Computed values

Task: estimate the LAK on r²SCAN geometries result for an O atom (neighbours Ga at 1.79 Å (which has 4 O), Ga at 1.79 Å (4 O); 2.96 Å from the defect) at an O vacancy holding one H (charge +1; as H on metal; the missing O was bonded to 1 Ga and 2 Zn; nearest metals Zn at 1.9 Å, Zn at 2.1 Å, Ga at 2.1 Å, Zn at 2.8 Å and In at 3.3 Å) in amorphous InGaZnO4 (remark: such values missed their lab check; a learned potential made the glass; includes a lasting rearrangement of the glass; the sign means little, as η is near 1).
Answer: quadrupole coupling C_Q of ¹⁷O -4.04 MHz and field-gradient asymmetry η 0.96